According to PBE0-D3(BJ)//ωB97X-D3(BJ), the gas-phase dissociative electron attachment e⁻ + Sn(OH)(iPr-amd) → Sn(OH)⁻ + iPr-amd (iPr-amd: N,N'-diisopropylacetamidinato) (remark: not checked against measurements) has a thermodynamic threshold (T = 0 K) of 2.60 eV. According to RPBE//rev-vdW-DF2, cyclo[CCCH₂CHCCHCHCH]* + O* → cyclo[CCCHCHCCHCHCH]* + OH* on Rh(100) (remark: not checked against measurements) has a reaction energy at infinite separation of the adsorbed species of 0.01 eV. At the ωB97X-D3(BJ) level, gaseous Sc(CH3N(CH3)NH)Br2 shows a μ of 5.96 D. According to r2SCAN+rVV10, a surface O atom (bonded to Al, and to Si of the adsorbate; 0.1 Å above the adsorbate-free surface's top heavy atom) beside intact adsorbed SiCl4 on AlN(0001), with OH on three in four of the top Al atoms and H2O on the rest (coverage 1.00 per nm²) (remark: the slab has an unscreened polarization field; the surface is metastable, as it has a lower form; partly dissociated, with a bond stretched by over 18%; a bond of the surface opens) has a d(O–Al) of 1.77 angstrom and a r(O_surf–Si_ads) of 1.61 angstrom. At the r2SCAN with HSE06 band edges level, tantalum in an interstitial position in hexagonal lanthanum oxide (No. 164) (remark: a lower state may be missing) shows a lowest stable net charge of -1 e. At the r2SCAN meta-GGA level, an In atom (bonded to 6 O; to 5 O without the defect; 2.74 Å from the defect) at interstitial H (charge -1; as a hydroxyl; nearest metals In at 2.6 Å, Ga at 2.6 Å, In at 2.7 Å, Ga at 2.8 Å and In at 2.8 Å) in amorphous InGaZnO_x (In/Ga/Zn molar ratio 2/3/1) (remark: not checked against measurements; a learned potential made the glass; metals trap two of the electrons, and in HSE06 such forms are almost never as stable as charge +1; includes a lasting rearrangement of the glass; without the cell's charged background, about 0.2 eV higher per unit of positive charge; with the core hole its sign may differ) shows an In 1s BE shift (initial state only) vs. mean In BE of the defect-free film of -0.65 eV and an initial-state ΔBE(In 1s) vs. the same atom without the defect of -0.73 eV. At the r2SCAN+rVV10 level, the band of the antisymmetric Hf-O stretch of O bonded to three Hf (mixed with the skeletal bend at Hf bonded to two Cl and four O; Hf-O stretch of O bonded to two Hf; one mode per cell) at the reacting site after the step O-H* + O-HfCl3* → (O)2HfCl2* + HCl (earlier: HfCl4 binds at O-H and loses Cl as HCl) on amorphous HfO₂ with 6.7 OH/nm² (1.2 nm² cell) (remark: such values missed their lab check in r2SCAN+rVV10; one small patch, and a learned potential made the glass; the product may have lower forms) shows an ω_harm of 742 cm⁻¹ and a harmonic frequency with H replaced by D of 743 cm⁻¹. According to HSE06-D3//r2SCAN+rVV10, BCl₃ on an initially clean (110) surface of InAs (coverage 0.64 per nm², intact) (remark: the same calculation in r2SCAN+rVV10 missed its lab check) has an adsorption energy (negative if bound) of -1.29 eV. At the G0W0@ωB97X-D3(BJ)//ωB97X-D3(BJ) level, gaseous InCl(NMe3) (name: chloro(trimethylamine)indium) (remark: not checked against measurements) shows a binding energy of occupied level 14 counted down from the HOMO, degenerate levels counted once of 23.7 eV, a binding energy of occupied level 15 counted down from the HOMO, degenerate levels counted once of 23.7 eV, a binding energy of occupied level 16 counted down from the HOMO, degenerate levels counted once of 23.8 eV and a binding energy of occupied level 17 counted down from the HOMO, degenerate levels counted once of 29.4 eV. At the r2SCAN on r2SCAN+rVV10 geometries level, the reaction Ge-Se + HCl → Ge-Cl + H-Se of one molecule with one Ge-Se bond in a-GeSe (at one 2.55 Å bond picked for a low transition state, with the attacked Ge bonded to 2 Se, and the leaving Se to 2 Ge at an angle of 107° to the bond) (remark: barely checked against measurements; a learned potential made the glass; probably about 0.2 eV too low, to judge by coupled cluster on molecules; the attacked bond doesn't fully break) shows a transition-state energy relative to the gas-phase molecule and pristine glass of 0.61 eV and a ΔE‡ relative to the molecule's lowest minimum beside the bond of 0.27 eV. At the rev-vdW-DF2 level, an ordered monolayer of the phosphonic acid C18H39O3P (R-PO(OH)2 → RPO3H* + H*, R = octadecyl, H* on a surface anion) on bare β-Ga₂O₃(010) (2.91 molecules per nm², 2 per cell) (remark: this kind of calculation missed its lab check; such tilts were far too large; protons moved, so the layer isn't quite the equation's product; includes a rearrangement of the surface) shows a mean tilt angle θ of the tails relative to the surface normal of 58 deg. According to PBEsol ΔSCF on HSE06 geometries, an O atom (bonded to 2 Zn at 1.93 to 2.03 Å, 1 Ga at 1.95 Å and 1 In at 2.04 Å; 2.6 Å from the defect's centre; 3.4 Å into the amorphous InGaZnO4 from the interface) at an O vacancy with added Cl (charge +1; 3.3 Å into the amorphous InGaZnO4 from the interface) in a stack of amorphous SiO₂ on an amorphous InGaZnO₄ substrate (remark: atoms' shifts narrowly missed their lab check; one small model of the interface; includes a wider rearrangement of the stack) has an O 1s core-level shift with respect to the mean binding energy in the interior of a-InGaZnO₄ without the defect of 0.99 eV, an O 1s core-level shift in the initial-state approximation, relative to the average for atoms inside the amorphous InGaZnO₄ in the absence of the defect of 0.93 eV and a ΔBE(O 1s), final-state component, w.r.t. avg. BE inside defect-free a-InGaZnO₄ of 0.06 eV.